Mg8La(110) surface (I4/mmm), 13.6 Å slab / optB88-vdW / work function Φ 3.47 eV
Ba2SrCa (F-43m), (110) surface, 9.9 Å film / PBEsol / work function Φ 2.57 eV
Ca3AuSn3Ge2(10-10) surface (P-62m), 19.6 Å slab / rev-vdW-DF2 / work function Φ 3.26 eV
MgLaPd2Al(100) surface (P4/nmm), 8.5 Å slab / HSE06 / work function Φ 3.60 eV
IrTe5(010) surface (C2/m), 8.1 Å slab / HSE06 / work function Φ 4.98 eV
LaIr2GaGe(100) surface (P4/nmm), 6.3 Å slab / r2SCAN / work function Φ 3.92 eV
Mg2RuGa(10-10) surface (P6_3/mmc), 3.7 Å slab / r2SCAN / work function Φ 3.37 eV
Hf4InC2Sb, (11-20) thin film, film thickness ~8 Å, plane indexed on the ordered lattice, Bi replacing the outermost Sb atoms / LDA / work function Φ 3.58 eV
Fe6Co5Ni, (10-10) thin film, ≈10-Å-thick layer, film plane {211} in the underlying cubic frame, outermost Fe exchanged for Ru / r2SCAN (remark: doubtful: this method may have relaxed the cell to another structure than the given one) / work function Φ 4.37 eV
WMo2ReS8 (Cm), 2D form, N = 2 layers / rev-vdW-DF2 / work function Φ 4.33 eV
Au4In2SnSb (I4/mmm), (100) surface, 5.6 Å film / HSE06 (remark: doubtful) / work function Φ 4.40 eV
LaFe2Si(11-20) surface (R3m), 3.9 Å slab / PBEsol / work function Φ 3.99 eV
Pd3Se (Cmcm), (100) surface, 11.5 Å film / PBEsol / work function Φ 4.37 eV
rock salt zirconium mononitride(001) surface (Fm-3m), 15.9 Å slab / r2SCAN / work function Φ 2.12 eV; vs experimental value: ZrN (Fm-3m): work function 3.9 eV
Co3Si (Cmcm), (001) surface, 5.5 Å film / HSE06 (remark: doubtful: the cells may be in different spin or electronic states, so their differences needn't come from the stated change) / work function Φ 4.37 eV
Pt2Ni3(101) surface (I4/mmm), 7.9 Å slab / r2SCAN / work function Φ 4.73 eV
YNi2In (P63/mmc), (10-10) surface, 11.3 Å film / r2SCAN+rVV10 / work function Φ 3.54 eV
LaAgCu, (110) thin film, film thickness ~8 Å, plane indexed on the ordered lattice, Lu replacing the outermost La atoms / HSE06 / work function Φ 2.90 eV
Ir6Al2B, (111) thin film, film thickness ~9 Å, plane indexed on the ordered lattice, Ga replacing the outermost Al atoms / r2SCAN / work function Φ 5.32 eV
CrCo5(010) surface (Cm), 3.7 Å slab / vdW-DF2 (remark: doubtful) / work function Φ 4.88 eV
Sc3Te4(110) surface (C2/m), 11.6 Å slab / LDA / work function Φ 4.37 eV
CoPtNi2(100) surface (I4/mmm), 5.4 Å slab / HSE06 / work function Φ 4.33 eV
Sc3HfSn2C2(11-20) surface (P3m1), 8.3 Å slab / HSE06 / work function Φ 3.27 eV
MoRh3Zn2(110) surface (P4/mmm), 6.0 Å slab / r2SCAN / work function Φ 4.74 eV
MgZrAl, (10-10) film, about 14 Å thick (on the ordered crystal's own axes), with In for the outermost Al / r2SCAN / work function Φ 4.00 eV
Ti4C2PSe (P-6m2), (11-20) surface, 8.0 Å film / r2SCAN+SOC / work function Φ 4.22 eV
MnAl4, (110) thin film, ≈9-Å-thick layer, film plane {210} in the underlying cubic frame, outermost Al exchanged for In / r2SCAN (remark: doubtful) / work function Φ 4.41 eV
Ti2Ni3(001) surface (Cmcm), 6.4 Å slab / PBEsol / work function Φ 4.29 eV
YScSi(100) surface (I4/mmm), 8.3 Å slab / r2SCAN / work function Φ 3.28 eV
Zr6AlAs2 (P-62m), (10-10) surface, 6.3 Å film / r2SCAN / work function Φ 3.61 eV
Rh5CuAl6 (Immm), (001) surface, 12.8 Å film / r2SCAN+rVV10+SOC / work function Φ 4.86 eV
Ti3Pd3Ge2Si(10-10) surface (P-62m), 22.6 Å slab / AM05 / work function Φ 3.36 eV